{"compound": "anatase TiO2", "space_group": "I41/amd", "system": "As on O's site, in the growth that favours it most, with chemical potentials relative to the elements of 0 eV for As and -3.94 eV for O", "method": "r²SCAN with HSE06 band edges", "remark": "an unsure finite-size correction; not checked against measurements", "defect formation energy of the +7 charge state for E_F at the valence band edge [eV]": -16.74, "defect formation energy at mid-gap [eV]": -4.03}
{"compound": "zinc blende AlN doped with 8.33% Sc on the cation sites", "system": "σ = 0, single SQS configuration, Al44Sc4N48", "method": "r²SCAN+rVV10", "mean net Bader charge of Al [e]": 2.49, "mean net Bader charge of Sc [e]": 1.87, "mean net Bader charge of N [e]": -2.44}
{"compound": "hydrogen-free silicon oxycarbide glass with 9 atomic percent carbon (simulated as Si42C10O64)", "system": "reaction Si-O + HCl → Si-Cl + H-O of one molecule with one Si-O bond, attack at Si bearing 3 O and 1 C, leaving O attached to 2 Si with a bond angle of 125°, at one 1.68 Å bond selected for a low-energy product", "method": "transition-state theory on r²SCAN+rVV10", "remark": "not checked against measurements; the glass is a bond-switching model; no tunnelling or back reaction", "log10(A/s⁻¹) at 900 °C (ZPE term included in A)": 11.7}
{"compound": "(111) surface of silicon with one H atop every top-layer Si atom", "system": "etch step (*Si)SiCl3 + HCl(g) → *SiH + SiCl4(g) (HCl breaking the last Si-Si back bond; once the site has reacted with 2 HCl), periodic surface cell, 1.15 nm² in area", "method": "ωB97M-V//r²SCAN+rVV10 with a CCSD(T) cluster correction", "remark": "not checked against measurements; a better way to the gas may need less; other bonds change too; the product probably lies well above its usual form", "desorption energy (E_des) of the gas-phase product [eV]": 0.40}
{"compound": "a-HfO2 (6.7 OH/nm²) with 1.7 HCl/nm² adsorbed", "system": "removal of one surface atom as H2O(g), periodic surface cell, 1.20 nm² in area", "method": "rev-vdW-DF2//r²SCAN+rVV10", "remark": "not checked against measurements; an upper bound; one patch of a glass that a learned potential made", "E_rem, lowest value among the sites found, any ligands sourced from the surface [eV]": 1.06}
{"compound": "Al-terminated γ-TiAl(110) with one Ti atom replaced by N at a depth of 1.3 Å", "system": "planes indexed using the cell with four atoms, the nitrogen atom shifts off its site when relaxed", "method": "BEEF-vdW on rescaled rev-vdW-DF2 geometries", "remark": "the same calculation in rev-vdW-DF2 missed its lab check on pure metals", "reaction energy of N-for-Ti substitution by NH3 gas, with 3/2 H2(g) and solid Ti as by-products [eV]": 0.91, "energy change on moving the impurity to this site from an equivalent site 4.2 Å below the surface [eV]": 0.16}
{"compound": "HCl attack on a Hf(OH)2F-OHf(OH)3 cluster representing HfO2 with Hf–O bond rupture in aqueous medium", "system": "microsolvated by 3 additional H2O, c(preassociated etchant) = 1 mol/L, entering ligand first adds to the metal center", "method": "ωB97M-V/SMD//B3LYP-D4", "remark": "this method missed its lab check; the change with temperature is unreliable; the metal has fewer neighbors than in many solids, so may react far more easily than its film; the metal may hold too few waters; ωB97M-V's barriers on metals are below measured ones; forms with a further bridge, which can be much lower, were left out", "Δ‡G at 80 °C (greatest increase from the reactants or any preceding local minimum) [kJ mol⁻¹]": 57.4, "log₁₀(k_TST/s⁻¹) per bond (80 °C, [preassociated etchant] = 1 M)": 4.4}
{"compound": "In-Ga-Zn oxide (amorphous, 1:4:1 metal atomic ratio)", "system": "O atom (bonded to 1 In and 2 Ga; 3.04 Å from the defect) at an O vacancy (charge +2; the missing O was bonded to 1 In and 2 Ga; nearest metals Ga at 2.6 Å, In at 2.7 Å, Ga at 3.1 Å, Ga at 3.3 Å and Zn at 3.4 Å)", "method": "r2SCAN", "remark": "not checked against measurements; a learned potential made the glass; includes a lasting rearrangement of the glass; without the cell's charged background, about 0.2 eV higher per unit of positive charge; with the core hole its sign may differ", "initial-state O 1s core-level shift (CLS) from the mean O binding energy in the defect-free film [eV]": -0.01, "O 1s BE shift (initial state only, same atom, defective minus pristine) [eV]": -0.26}
{"compound": "isolated system of one neutral nitrogen atom and one neutral arsenic atom", "system": "unrestricted formalism, lowest electronic state obtained", "method": "scalar-relativistic r²SCAN", "⟨S²⟩ at 1.5 Å": 0.00}
{"compound": "α-cristobalite SiO2(101) with 4.9 single silanols per nm²", "system": "C atom (in a molecule with no bond to the surface; bonded to N and 2 C; C-N 1.37 Å, C-C 1.40 to 1.41 Å) of intact adsorbed benzotriazole, coverage 0.61 per nm²", "method": "r²SCAN ΔSCF on r²SCAN+rVV10 geometries", "remark": "its lab check passed, but had no case like this", "BE(C 1s) relative to E_vac of the surface prior to adsorption (single-line experimental calibration) [eV]": 291.35}
{"compound": "amorphous In-Ga-Zn oxide (In:Ga:Zn = 4:2:3)", "system": "O atom (bonded to 2 Ga and 1 Zn; 2.55 Å from the defect) at interstitial H (charge +1; as a hydroxyl; nearest metals In at 2.7 Å, Ga at 2.7 Å, In at 2.8 Å, In at 2.8 Å and Ga at 3.2 Å)", "method": "r2SCAN", "remark": "not checked against measurements; a learned potential made the glass; without the cell's charged background, about 0.2 eV higher per unit of positive charge; with the core hole its sign may differ", "initial-state O 1s core-level shift (CLS) from the mean O binding energy in the defect-free film [eV]": 0.02, "O 1s BE shift (initial state only, same atom, defective minus pristine) [eV]": 0.14}
{"compound": "amorphous In-Ga-Zn oxide (In:Ga:Zn = 1:1:2)", "system": "O atom (bonded to 2 Ga and 1 Zn; 3.24 Å from the defect) at an O vacancy (charge +2; the missing O was bonded to 2 Ga and 1 Zn; nearest metals Zn at 1.9 Å, Ga at 2.2 Å, Zn at 2.5 Å, Zn at 2.6 Å and Ga at 2.9 Å)", "method": "HSE06 on r²SCAN geometries", "remark": "such values missed their lab check; a learned potential made the glass; includes a lasting rearrangement of the glass", "oxygen-17 quadrupolar coupling C_Q [MHz]": -3.12}
{"compound": "the reaction Al(N(CH3)3)* → Al* + N(CH3)3* on Al/Co-terminated CoAl(110)", "method": "harmonic transition-state theory on optB88-vdW//rev-vdW-DF2", "remark": "the same calculation in rev-vdW-DF2 missed its lab check on barriers", "log10 k_f(200 °C) in s⁻¹": 3.4, "log10 k_f(300 °C) in s⁻¹": 5.2, "log10 k_f(400 °C) in s⁻¹": 6.4, "log₁₀(k_−1/s⁻¹), reverse step, per site with θ = 1 for each reacting adsorbate, T = 300 °C": 9.5}
{"compound": "beta-Si3N4", "system": "Vac_Si-O_i pair, charge -3, spin 1/2, about Cs symmetry, nucleus: Si with 4 N at 1.62 to 1.79 Å, 4.82 Å from the atom with the most spin", "method": "HSE06", "remark": "the isotropic part lacks core polarization", "²⁹Si a_iso [MHz]": -2.37, "²⁹Si anisotropic hyperfine parameter b (with A∥ = a + 2b) [MHz]": -0.28}
{"compound": "cyclo[CCCHCHCHCH]* on Ru(0001)", "method": "rev-vdW-DF2", "total net Bader charge summed over the adsorbate atoms [e]": -0.49, "work function change upon adsorption at one adsorbate per 1.02 nm² [eV]": -0.70, "highest harmonic wavenumber of the adsorbate [cm-1]": 3092}
{"compound": "the transition state of the gas-phase oxidative addition PtCl2(CO)2 + SiH2Cl2 → PtH(SiHCl2)Cl2(CO)2", "system": "singlet path", "method": "ωB97X-D3(BJ)", "breaking silicon–hydrogen bond distance [Å]": 1.61, "MBO(Si–H) for the breaking bond": 0.70, "forming Pt–Si bond length [Å]": 2.62, "Mayer bond index for the forming Pt-Si bond": 0.30, "forming Pt–H bond length [Å]": 1.77, "Mayer bond index for the forming Pt-H bond": 0.24}